PBEsol run on VSnS4 [P21/c], neutral V vacancy, 24-atom cell finished: density of states within about 0.4 eV of the Fermi energy = 0.519 states/eV per atom, spin polarization near the Fermi level = 9.26 %, total spin magnetic moment of the cell = 2.109 μB, largest on-site spin moment = 1.213 μB
PBEsol run on BaMg2AgGa [I4mm], La substituting for Ba, 1 in 5 finished: density of states within about 0.4 eV of the Fermi energy = 0.709 states/eV per atom
LDA run on CaPd6Bi [P4/mmm], Ti_{Ca} defect, substitution level 1/4 finished: density of states within about 0.4 eV of the Fermi energy = 0.510 states/eV per atom
r²SCAN run on Fe6SnSi [P4/mmm] finished: density of states within about 0.4 eV of the Fermi energy = 0.697 states/eV per atom, spin polarization near the Fermi level = -43.64 %, largest on-site spin moment = 2.720 μB